PbTiO3 in its perovskite form (P4mm film in (001) orientation, strained -1% along both in-plane directions, a ≤ b in the pseudocubic basis) was studied in LDA (remark: not checked against measurements; functionals give different space groups), where its a-axis lattice constant equals 3.884 angstrom, its length of lattice vector b equals 3.884 angstrom, its lattice constant c equals 4.008 angstrom, its cell volume per formula unit equals 60.45 Å3 and its mean angle subtended at a shared anion by adjacent octahedral cations equals 169.6 deg.